{"compound": "beta-Si3N4", "system": "point defect Ti_{i}, overall spin moment 1 μB when the defect charge is -1, 0 μB when it is -2", "method": "HISS", "remark": "one charge is never the lowest (negative U); a lower electronic state was found; such values missed their lab check", "free-to-bound emission linewidth at 0 K (hole capture in charge state -2) [eV]": 0.59}
{"compound": "rhombohedral GeTe", "system": "point defect B_{i}", "method": "r2SCAN+rVV10 with HSE06 band edges", "remark": "a lower state may be missing; spin-orbit coupling matters here, and is left out; this method missed its lab check", "(0/−2) charge transition level above the VBM [eV]": 0.29, "(0/−2) charge transition level below the CBM [eV]": 0.43}
{"compound": "Ru", "space_group": "P63/mmc", "system": "free-standing 1.49 nm thick (0001) film, d = 7 ML, current parallel to [1-100], T = 300 K", "method": "RPBE on rescaled r2SCAN geometries", "remark": "not checked against measurements", "ballistic-limit G/W (chemical potential shift Δμ = -0.2 eV) [G₀/nm]": 28.5, "ballistic-limit G/W (chemical potential shift Δμ = -0.1 eV) [G₀/nm]": 30.8, "ballistic-limit G/W (chemical potential shift Δμ = +0.1 eV) [G₀/nm]": 28.7, "ballistic-limit G/W (chemical potential shift Δμ = +0.2 eV) [G₀/nm]": 28.9}
{"compound": "bare monoclinic HfO2(001)", "system": "ordered monolayer of the carboxylic acid C11H5F17O2 (R-COOH → RCOO* + H*, R = 1H,1H,2H,2H-perfluorodecyl, H* on a surface anion), 2.53 molecules per nm², 2 per cell", "method": "rev-vdW-DF2", "remark": "this kind of calculation missed its lab check; such changes were mostly too negative; includes a rearrangement of the surface", "change in work function after coating, taken as the vacuum-level step with band bending neglected [eV]": -0.97}
{"compound": "inward transport of atomic boron at the CoSi2 (111) facet terminated by silicon", "system": "B coverage 2.0 atoms/nm², from the most stable surface site to the most stable subsurface site up to 2.58 Å deep", "method": "BEEF-vdW on rescaled rev-vdW-DF2 geometries", "remark": "not checked against measurements; the thin clean slab is slightly more stable with its upper planes slid", "overall energy barrier without zero-point correction [eV]": 1.31}
{"compound": "Si", "system": "point defect Te_{Si}, overall spin moment 0 μB when the defect charge is +2, 1 μB when it is +1", "method": "DD-r2SCAN", "remark": "such values missed their lab check", "emission FWHM at 0 K for electron capture in charge state +2 [eV]": 0.08, "free-to-bound emission linewidth at 0 K (hole capture in charge state +1) [eV]": 0.08}
{"compound": "solid Hf(C11H19O4)2(OtBu)2 (C11H19O4 has SMILES CC(C)(C)OC(=O)C=C([O-])OC(C)(C)C)", "system": "molecular crystal, space group P-1, 4 formula units per primitive cell, hypothetical packing copied from the Zr analogue, an ordered model of a disordered crystal", "method": "rev-vdW-DF2", "remark": "this method missed its lab check on differences between like compounds; this functional's sublimation energies depend on the pseudopotentials", "energy of sublimation in the static-lattice approximation [kJ/mol]": 158.5, "estimated sublimation enthalpy ΔH_sub at 298 K (static ΔE_sub − 2RT) [kJ/mol]": 153.6, "crystal dissociation energy into unrelaxed monomers [kJ/mol]": 166.5, "monomer relaxation energy E(optimized) − E(crystal geometry) [kJ/mol]": -8.0}
{"compound": "oxygen interstitial (O_i) in amorphous Ga2O3", "system": "charge 0, as a peroxide ion, with O bonded to Ga at 1.93 Å, Ga at 1.96 Å, and O bonded to Ga at 2.03 Å, Ga at 2.12 Å", "method": "r2SCAN", "remark": "a learned potential made the glass", "d(O–O) [Å]": 1.472, "highest harmonic LVM wavenumber of the defect in a rigid host [cm-1]": 895, "Bader charge averaged over those O atoms [e]": -0.72}
{"compound": "rearranged form of amorphous InGaZnO4 with OH, after adsorbing 6.9 HCl per nm²", "system": "removal of one surface atom as InCl3(g), 1.16 nm² cell", "method": "RPBE//r2SCAN+rVV10", "remark": "not checked against measurements; a rebuilt layer, which a real surface needn't reach; an upper bound; one patch of a glass that a learned potential made", "ΔE_rem (minimum over sites found, any ligands supplied by the surface) [eV]": 1.37}
{"compound": "the gas-phase reaction Ge(MeCp)2 → Ge(MeCp) + MeCp", "method": "CCSD(T)//PBE0-D3(BJ)", "remark": "not checked against measurements", "bond-breaking enthalpy at 298 K [kJ/mol]": 267.2}
{"compound": "NH2-terminated α-cristobalite SiO2(101) (4.9 NH2/nm²)", "system": "band of the rock of CH3 bonded to Si (the highest in wavenumber of 3 such; 3 modes per cell) at the reacting site after the step N-H* + SiMe3(NMe2) → N-SiMe3* + HNMe2, computational cell 1.6 nm² in area", "method": "r2SCAN+rVV10", "remark": "such values missed their lab check in r2SCAN+rVV10; one of several forms of this termination; the product may have lower forms", "ω_harm (intensity-weighted mean) [cm-1]": 865, "ω_harm (D in place of H) [cm-1]": 758}
{"compound": "otherwise H-covered 4H-SiC(11-20)", "system": "reaction H(g) + NH2* → NH* + H2(g) (abstraction by a radical) at a surface Si atom, a neighbouring C bears H, 1.07 nm² cell", "method": "transition-state theory on HSE06-D3(BJ)//r2SCAN+rVV10", "remark": "r2SCAN+rVV10 missed its lab check on barriers", "log10 r (r in s⁻¹ per free site), from the gas phase at 1 Torr and 1100 °C": 3.3, "log10 r (r in s⁻¹ per free site), from the gas phase at 1 Torr and 1350 °C": 3.6, "log10 r (r in s⁻¹ per free site), from the gas phase at 1 Torr and 1600 °C": 3.8}